r²SCAN+rVV10 run on low-density non-crystalline SiO2, one HCl molecule, lowest-energy solute site in one amorphous cell, centred 3.21 Å from the nearest atom of the solute-free host, minimum solute–host separation r(H–O) = 1.95 Å (remark: not checked against measurements; the glass is a bond-switching model) finished: E_sol (vs. free gas, < 0 if bound) = -0.40 eV, zero-point energy correction to the solution energy = 0.05 eV
r²SCAN+rVV10 run on non-crystalline Si2N2O, one Ne atom, lowest-energy solute site in one amorphous cell, centred 2.56 Å from the nearest atom of the solute-free host, minimum solute–host separation r(Ne–O) = 2.62 Å (remark: not checked against measurements; a learned potential made the glass) finished: E_sol (vs. free gas, < 0 if bound) = -0.05 eV, zero-point energy correction to the solution energy = 0.02 eV
RPBE on r²SCAN geometries run on hexagonal TiB2 (P6/mmm), interstitial copper (remark: not checked against measurements; may not be converged with the cell's size; it pushes an atom of B off its site) finished: impurity formation energy of Cu with μ_Cu = E_bulk(Cu) = 7.88 eV
r²SCAN+rVV10 on rescaled r²SCAN geometries run on hexagonal TaN (P-6m2), V_N–F complex, F adjacent to 6 Ta and 8 N, including the cost of creating the N vacancy, relative to gas-phase F2 and pure nitrogen (remark: not checked against measurements) finished: solution energy without ZPE correction = 2.79 eV, E_sol incl. r2SCAN ZPE = 2.82 eV
RPBE on r²SCAN geometries run on tetragonal Ta4N5 (I4/m), substitutional aluminum on the nitrogen site, lowest-energy inequivalent site, rich limits bounded by the elemental phases or spontaneous vacancy formation, competing compounds not considered (remark: not checked against measurements) finished: Al impurity formation energy in the Ta-rich limit, referenced to bulk Al = 1.00 eV, Al impurity formation energy in the N-rich limit, referenced to bulk Al = 2.41 eV
PBE0-D3(BJ) on r²SCAN+rVV10 geometries run on Si30C10O55H30 model of organosilicate glass (SiCOH) with a methyl-to-silicon ratio of 1:3, one HCl molecule, lowest-energy solute site in one amorphous cell, centred 2.93 Å from the nearest atom of the solute-free host, minimum solute–host separation r(H–O) = 1.93 Å (remark: not checked against measurements; the glass is a bond-switching model) finished: E_sol (vs. free gas, < 0 if bound) = -0.44 eV
optB86b-vdW on r²SCAN geometries run on cubic CoSi2 (Fm-3m), substitutional titanium on the silicon site (remark: not checked against measurements) finished: heat of solution of titanium (references: bulk Ti and bulk Si) = -0.25 eV
PBEsol on r²SCAN geometries run on tetragonal TiTaN2 (I4_1/amd), interstitial ruthenium, ordered phase of the alloy (remark: not checked against measurements) finished: impurity formation energy of Ru with μ_Ru = E_bulk(Ru) = 8.41 eV
optB86b-vdW on r²SCAN geometries run on hexagonal WC (P-6m2), substitutional manganese on the tungsten site (remark: not checked against measurements) finished: heat of solution of manganese (references: bulk Mn and bulk W) = 1.09 eV
PBEsol on r²SCAN geometries run on cubic TiC (Fm-3m), substitutional copper on the carbon site (remark: not checked against measurements) finished: Cu impurity formation energy, referenced to bulk Cu and diamond = 3.27 eV
PBE0-D3(BJ) on r²SCAN+rVV10 geometries run on borophosphosilicate glass with three B and two P to 14 Si (modelled as Si28B6P4O75), one CH4 molecule, at one cell's lowest site, centred 2.91 Å from the nearest atom of the undisturbed glass, closest contact H to O 2.40 Å (remark: not checked against measurements; the glass is a bond-switching model) finished: E_sol (vs. free gas, < 0 if bound) = -0.29 eV
rev-vdW-DF2 on r²SCAN+rVV10 geometries run on OSG network (SiCOH) of composition Si32C16O48H32 whose bridging units are 25% CH2, one CH4 molecule, lowest-energy site in one cell, centered 2.69 Å from the nearest atom of the pristine glass, shortest H–H contact 2.36 Å (remark: not checked against measurements; the glass is a bond-switching model) finished: E_sol (vs. free gas, < 0 if bound) = -0.33 eV
RPBE run on hexagonal Co (P6_3/mmc), interstitial boron, FM order, most stable configuration, 6 Co around B, B from B2H6 decomposition with H2 evolution (remark: this method missed its lab check on heats of solution) finished: solution energy without ZPE correction = 0.72 eV, solution energy E_sol including zero-point energy = 0.42 eV
r²SCAN run on TiN (Fm-3m), Mo on Ti's site (remark: not checked against measurements) finished: heat of solution of molybdenum (references: bulk Mo and bulk Ti) = 3.24 eV
PBEsol on rescaled r²SCAN geometries run on cubic PtAl2 (Fm-3m), V_Pt–F complex, F neighboring 2 Al, incl. Pt vacancy formation, μ_F from F2(g), μ_Pt from pure Pt (remark: not checked against measurements) finished: solution energy without ZPE correction = -0.22 eV, E_sol incl. r2SCAN ZPE = -0.21 eV
DD-PBE0 on r²SCAN geometries run on an extra Co atom in amorphous TiO2, charge +2, Fermi level at mid-gap, mean over cells' lowest sites (remark: not checked against measurements; a learned potential made the glass) finished: E_sol (ref. free Co atom) = -6.09 eV
r²SCAN+rVV10 run on hydrogenated silicon nitride glass (SiN:H, H atomic fraction 20%) represented by Si44N62H26, one HF molecule, lowest-energy solute site in one amorphous cell, centred 2.15 Å from the nearest atom of the solute-free host, minimum solute–host separation r(H–N) = 1.58 Å (remark: not checked against measurements; the glass is a bond-switching model; for the intact gas, which may also react with the glass) finished: E_sol (vs. free gas, < 0 if bound) = -0.93 eV, zero-point energy correction to the solution energy = 0.05 eV
RPBE on rescaled r²SCAN geometries run on orthorhombic NiSi (Pnma), interstitial chlorine, most stable site, Cl takes a site of Si and pushes that atom out, Cl next to 6 Ni and 3 Si, one Si atom moved from its own site to a site of Ni, host Ni displaced off the lattice sites, Cl taken from Cl2 gas (remark: not checked against measurements; the small cell strains the interstitial, raising its energy) finished: solution energy without ZPE correction = 4.59 eV, E_sol incl. r2SCAN ZPE = 4.60 eV
r²SCAN run on cubic W (Pm-3n), interstitial copper (remark: not checked against measurements) finished: impurity formation energy of Cu with μ_Cu = E_bulk(Cu) = 6.02 eV
r²SCAN+rVV10 on r²SCAN geometries run on additional rhodium atom in the amorphous Al2O3 matrix, charge +1, Fermi level at the gap centre, ⟨lowest-energy site⟩ averaged over the simulation cells (remark: not checked against measurements; a learned potential made the glass) finished: solution energy with bulk rhodium as the reference state = 2.81 eV, E_sol (ref. free Rh atom) = -2.97 eV
r²SCAN run on TiAl3 (I4/mmm), Au on Ti's site, rich limits set by the pure elements or spontaneous vacancies, ignoring other compounds (remark: not checked against measurements) finished: Au impurity formation energy in the Ti-rich limit, referenced to bulk Au = 1.77 eV, Au impurity formation energy in the Al-rich limit, referenced to bulk Au = 0.04 eV
PBE0-D3(BJ) on r²SCAN+rVV10 geometries run on amorphous SiO2 with one OH group per six Si atoms (Si36O75H6 model), one He atom, at one cell's lowest site, centred 3.2 Å from the nearest atom of the undisturbed glass, closest contacts He to O 3.20 Å and He to O 3.21 Å (remark: not checked against measurements; the glass is a bond-switching model) finished: E_sol (vs. free gas, < 0 if bound) = -0.06 eV
RPBE on r²SCAN geometries run on NbN (P-6m2), Si on N's site (remark: not checked against measurements) finished: defect formation energy of dissolved Si, chemical potentials set by bulk Si and N2 = 4.85 eV
rev-vdW-DF2 on r²SCAN+rVV10 geometries run on hydrogenated amorphous SiC with 42 atomic percent hydrogen (simulated as Si40C44H60), one CH4 molecule, lowest-energy site in one cell, centered 2.69 Å from the nearest atom of the pristine glass, shortest H–H contact 2.19 Å (remark: not checked against measurements; the glass is a bond-switching model) finished: E_sol (vs. free gas, < 0 if bound) = -0.39 eV